First-principles data

β-silicon carbide, Rh(Si), 3C polytype, charge -1, spin 1, about Cs symmetry, nucleus: C with 4 Si at 1.88 to 1.90 Å, 4.76 Å from the atom with the most spin, mean of 4 alike, the higher in isotropic coupling's size of 2 such by PBEsol on HSE06 geometries (remark: the ground state is unsure) => isotropic HFCC for ¹³C 7.65 MHz, ¹³C anisotropic hyperfine parameter b (A∥ = a + 2b) 0.35 MHz, Voronoi atomic spin population ρ 0.009 electrons
cubic diamond (carbon), Mg(C)–N(C) pair, charge 0, spin 1/2, about Cs symmetry, nucleus: C with 4 C at 1.48 to 1.55 Å, 1.48 Å from the atom with the most spin by DD-PBE0 on HSE06 geometries => isotropic HFCC for ¹³C -16.1 MHz, ¹³C anisotropic hyperfine parameter b (A∥ = a + 2b) 1.64 MHz, Voronoi atomic spin population ρ 0.002 electrons